When TaMoC2 (P-6, No. 174) is calculated with SOGGA, the density of states within about 0.4 eV of the Fermi level is 0.402 states/eV per atom.
We ran DFT (PBEsol) on Mg2SiGeSb4 (I-4, No. 82) and found that its lowest optical phonon at the zone centre (negative if imaginary) is 40.13 cm⁻¹.
We ran DFT (PBEsol) on LaScPt2Ga2 (P-3m1, No. 164) and found that its lowest optical phonon at the zone centre (negative if imaginary) is 70.84 cm⁻¹, its resistivity from phonons at 300 K (in the basal plane) is 36.66 μΩ cm, its resistivity from phonons at 300 K (along c) is 35.37 μΩ cm, its electron-phonon coupling constant λ is 0.496 and its electrons' mean free path at 300 K is 4.763 nm.
We ran DFT (PBEsol) on InCuAsO4 (I-4) (on the lattice of AgCuAsO4) and found that its density of states within about 0.2 eV of the Fermi level is 0.222 states/eV per atom.
When LiScPtSn (F-43m, No. 216) (under biaxial strain of +3% in the (001) plane, other dimensions fixed) is calculated with HSEsol, the computed band gap is 0.90 eV.
When Au2SbAsS4 (P1, No. 1) (-3% isotropic strain within the (010) plane) is calculated with r2SCAN meta-GGA, the lattice constant a is 5.500 Å, the lattice constant b is 6.529 Å, the lattice constant c is 6.302 Å, the density is 5.849 g/cm³, the mean distance to the nearest neighbour is 2.306 Å and the shortest distance from S to its first shell of neighbours is 2.274 Å.
When YHfAl (P4/nmm) is calculated with optB88-vdW, the volume is 24.2 Å³ per atom.
We ran DFT (PBEsol) on Sc2SbS (P-6m2, No. 187) and found that its formation energy is -1.39 eV per atom.